Computed values

[transition-state theory on optB88-vdW//r²SCAN+rVV10 (no better than guessing on published processes)] a-WO3 (4.1 OH/nm², model of W native oxide) vs. a-SiO2 (4.1 OH/nm²), initial uptake of tetraisopropoxohafnium with no inhibitor, partial pressure of the precursor: 10 Pa (remark: r2SCAN+rVV10 missed its lab check on sticking probabilities; first steps on ideal surfaces, not a film's selectivity; one patch of a glass that a learned potential made; the slab has a lower form; this approach missed its lab check on selectivity; uptake on oxidised W may be too high): log10(rate on oxidised W / rate on SiO2) at 150 °C = 0.0, log10(rate on oxidised W / rate on SiO2) at 250 °C = 0.0, log10(rate on oxidised W / rate on SiO2) at 350 °C = 0.0